Formula; Space group; System; Method; Remark; Result
Si2CGe; Cm; -; r2SCAN+D3(BJ)+SOC; -; density of electronic states g(E) within roughly 0.4 eV on either side of the Fermi level 0.146 states/eV per atom
Hf5In; P4/mmm; (110) slab, 8.8 Å thick; PET-OMat-S (machine-learned potential); -; surface formation energy 1.47 J m-2
In5GaP6; P3m1; neutral In vacancy defect (Vac_In) (site 3 of 5), supercell of 36 atoms; r²SCAN; -; largest atomic spin magnetic moment 0.362 Bohr magnetons
Zn2NBr; Pna21; -; GGA-PBEsol; -; V/N 17.5 Å^3/atom
Mg2HfIn; P4/mmm; neutral Mg vacancy defect (Vac_Mg), pure-element reservoirs, 32-atom supercell; OFR2; doubtful: it includes the strain energy of another functional's geometry; E_form 1.58 eV
Fe3Co2Pt4; C2/m; -; GGA-PBEsol; -; "unit-cell parameter a 8.326 Å; b-axis lattice constant 3.757 Å; unit cell dimension c 7.890 Å; ρ_calc 15.11 g/cm^3; nearest-neighbor distance averaged over all atoms 2.589 Å; interaxial angle β in the conventional cell 108.3 degrees"
Ti2VS3; P6322; -; r²SCAN; -; formation energy per atom -1.40 eV atom⁻¹
CuGeAsS; R3m; (11-20) slab, 5.7 Å thick; HSE; doubtful: it includes the strain energy of another functional's geometry; surface formation energy 0.62 J m-2